PBE gives monoclinic RuRh [No. 5] (at 4 GPa) a density of states within about 0.2 eV of the Fermi level of 0.946 states/eV per atom.
optB88-vdW gives trigonal TiPb<sub>2</sub>S<sub>4</sub>Se<sub>2</sub> [No. 164] (on the lattice of TiSn2S4Se2) a density of states within about 0.2 eV of the Fermi level of 0.456 states/eV per atom.
PBEsol gives tetragonal Li<sub>2</sub>BiNbSe<sub>6</sub> [No. 83] a density of states within about 0.2 eV of the Fermi level of 0.354 states/eV per atom.
PBE gives CuInO3 [R3m] a density of states within about 0.2 eV of the Fermi level of 0.382 states/eV per atom.
rSCAN gives orthorhombic Nb<sub>2</sub>Ru<sub>4</sub>CuAl<sub>3</sub> [No. 38] (+1.6% biaxial strain in the (010) plane) a density of states within about 0.2 eV of the Fermi level of 0.472 states/eV per atom.
PBEsol predicts that tetragonal TiHfCN [No. 123] has a density of states within about 0.2 eV of the Fermi level of 0.299 states/eV per atom, a mean Fermi velocity of 6.612 10⁵ m/s, a shear modulus (Hill average) of 203.0 GPa, a Young's modulus (Hill average) of 487.0 GPa, an elastic constant C11 of 506.8 GPa and an elastic constant C12 of 162.0 GPa.
PBEsol predicts that hexagonal W<sub>2</sub>MoN<sub>3</sub> [No. 187] (+2% biaxial strain in the (0001) plane) has a density of states within about 0.2 eV of the Fermi level of 0.545 states/eV per atom, an energy relative to the unstrained cell of 16.59 meV/atom and a mean in-plane stress, positive in tension of 12.87 GPa.
WC+SOC predicts that cubic WRb2Br6 [Fm-3m] has a density of states within about 0.2 eV of the Fermi level of 1.017 states/eV per atom.
PBEsol predicts that tetragonal NbRuCo<sub>3</sub>Cu<sub>3</sub> [No. 115] has a density of states within about 0.2 eV of the Fermi level of 0.961 states/eV per atom, a spin polarisation near the Fermi level of -40.37 % and a largest spin moment on one atom of 1.230 μB.
PBE predicts that cubic niobium monophosphide (NbP) [No. 225] has a density of states within about 0.2 eV of the Fermi level of 0.807 states/eV per atom and an energy relative to the I41md structure of 399.5 meV/atom.
PBEsol gives monoclinic ordered PtPdGe<sub>0.5</sub>Si<sub>1.5</sub> [No. 6] (at 10 GPa) a density of states within about 0.2 eV of the Fermi level of 0.230 states/eV per atom.
r2SCAN predicts that monoclinic ordered Si<sub>0.5</sub>Sn<sub>0.5</sub> [No. 8] (remark: doubtful) has a density of states within about 0.2 eV of the Fermi level of 0.033 states/eV per atom.
PBEsol gives monoclinic IrCo<sub>2</sub>Pt [No. 12] (+2% biaxial strain in the (001) plane, other dimensions held) a density of states within about 0.2 eV of the Fermi level of 1.264 states/eV per atom, a mean Fermi velocity of 3.040 10⁵ m/s, a spin polarisation near the Fermi level of -35.51 %, a largest spin moment on one atom of 1.831 μB and a mean in-plane stress, positive in tension of 10.56 GPa.
r2SCAN gives monoclinic ordered Hf<sub>0.5</sub>Ti<sub>0.5</sub>Si [No. 11] a density of states within about 0.2 eV of the Fermi level of 0.254 states/eV per atom.
r2SCAN predicts that RuFe2Ni [P4/mmm] has a density of states within about 0.2 eV of the Fermi level of 1.217 states/eV per atom, a mean Fermi velocity of 2.133 10⁵ m/s, a spin polarisation near the Fermi level of -24.54 % and a largest spin moment on one atom of 3.021 μB.
optB88-vdW gives L12 TiZn<sub>3</sub> [No. 221] a density of states within about 0.2 eV of the Fermi level of 0.824 states/eV per atom, a mean Fermi velocity of 3.473 10⁵ m/s, a shear modulus (Hill average) of 42.47 GPa, a Young's modulus (Hill average) of 111.3 GPa, an elastic constant C11 of 125.3 GPa and an elastic constant C12 of 83.82 GPa.
PBE gives hexagonal Ru<sub>3</sub>Rh [No. 187] a density of states within about 0.2 eV of the Fermi level of 0.901 states/eV per atom, a mean Fermi velocity of 5.189 10⁵ m/s, a shear modulus (Hill average) of 166.7 GPa, a Young's modulus (Hill average) of 421.1 GPa, an elastic constant C11 of 536.3 GPa and an elastic constant C12 of 180.0 GPa.
PBEsol gives CoMn [R-3m] (+2.4% shear strain between [11-20] and [0001]) a density of states within about 0.2 eV of the Fermi level of 1.683 states/eV per atom and a mean Fermi velocity of 3.183 10⁵ m/s.
PBE+D3 gives CuGa2SiN4 [P-6m2] a density of states within about 0.2 eV of the Fermi level of 0.172 states/eV per atom.
AM05 predicts that a two-dimensional crystal of Pt<sub>3</sub>Se<sub>4</sub>Te<sub>2</sub> (+2% biaxial strain in its plane) has a density of states within about 0.2 eV of the Fermi level of 0.286 states/eV per atom, an energy relative to the unstrained cell of 8.159 meV/atom and a mean in-plane stress, positive in tension of 4.322 N/m.
LDA predicts that tetragonal tungsten diphosphide (WP<sub>2</sub>) [No. 139] has a density of states within about 0.2 eV of the Fermi level of 0.557 states/eV per atom and a mean Fermi velocity of 6.774 10⁵ m/s.
r²SCAN+D3(BJ) predicts that cubic indium(II) telluride (InTe) [No. 225] has a density of states within about 0.2 eV of the Fermi level of 0.455 states/eV per atom and a mean Fermi velocity of 9.927 10⁵ m/s.
LAK predicts that orthorhombic NbMo [No. 35] has a density of states within about 0.2 eV of the Fermi level of 0.663 states/eV per atom.
WC predicts that tetragonal RuCoNiSi<sub>6</sub> [No. 107] (at 6 GPa) has a density of states within about 0.2 eV of the Fermi level of 0.343 states/eV per atom.
LDA gives monoclinic Hf<sub>2</sub>Ti<sub>3</sub>CN<sub>4</sub> [No. 12] (+1% biaxial strain in the (100) plane) a density of states within about 0.2 eV of the Fermi level of 0.360 states/eV per atom, an energy relative to the unstrained cell of 4.030 meV/atom and a mean in-plane stress, positive in tension of 6.484 GPa.
PBE+D3(BJ) gives trigonal TiSnS<sub>3</sub>Te [No. 156] (+1% biaxial strain in the (0001) plane, other dimensions held) (remark: doubtful) a density of states within about 0.2 eV of the Fermi level of 0.178 states/eV per atom.
PBEsol predicts that cubic FeAg<sub>3</sub> [No. 221] (remark: not the ground state) has a density of states within about 0.2 eV of the Fermi level of 1.630 states/eV per atom, a mean Fermi velocity of 2.097 10⁵ m/s, a spin polarisation near the Fermi level of -79.27 % and a largest spin moment on one atom of 2.975 μB.
PBEsol predicts that hexagonal WMo<sub>2</sub>C<sub>3</sub> [No. 187] (+2% uniaxial strain along [1-100]) has a density of states within about 0.2 eV of the Fermi level of 0.201 states/eV per atom, an energy relative to the unstrained cell of 7.171 meV/atom and a uniaxial stress, positive in tension of 11.59 GPa.
PBEsol gives orthorhombic GePb<sub>3</sub>C<sub>3</sub>Sn [No. 25] a density of states within about 0.2 eV of the Fermi level of 0.177 states/eV per atom.
RPBE predicts that fluorite-type nickel disilicide (-1.5% uniaxial strain along [001]) has a density of states within about 0.2 eV of the Fermi level of 0.303 states/eV per atom, a mean Fermi velocity of 6.785 10⁵ m/s, an energy relative to the unstrained cell of 0.436 meV/atom and a uniaxial stress, positive in tension of -0.769 GPa.
PBEsol gives rhombohedral yttrium (Y) [No. 166] (at 6 GPa) a density of states within about 0.2 eV of the Fermi level of 1.246 states/eV per atom and an enthalpy relative to the hcp structure of -19.61 meV/atom.
AM05 predicts that tetragonal ordered Ba<sub>0.5</sub>Sr<sub>0.5</sub>NbO<sub>3</sub> [No. 123] (+3% biaxial strain in the (100) plane) has a density of states within about 0.2 eV of the Fermi level of 0.277 states/eV per atom.